1. FeCo2Ni4Au (space group Pmm2), +1% biaxial strain in the (100) plane: DFT (PBEsol) cell parameter a 3.537 Å, b lattice parameter 3.636 Å, c-axis length 7.098 Å, mass density 11.01 g/cm³, ⟨d_NN⟩ 2.461 Å, minimum first-shell coordination distance d_min of Ni 2.425 Å
2. cubic CsPbBr3, [110], [001] shear strain component = +1.8%: DFT (PBEsol) (remark: without LO-TO splitting) highest optical phonon frequency at Γ 103 cm^-1
3. rhombohedral Cs5AuSb2 (space group R-3m): MACE-MPA-0 (machine-learned potential) (remark: without LO-TO splitting) highest optical phonon frequency at Γ 162 cm^-1
4. tetragonal Ga2AlP3 (space group I-4m2), (001) biaxial strain, ε_∥ = +1.5%, ε_⊥ = 0: HSE06@PBE theoretical smallest valence-to-conduction band gap at the same k-point 2.397 eV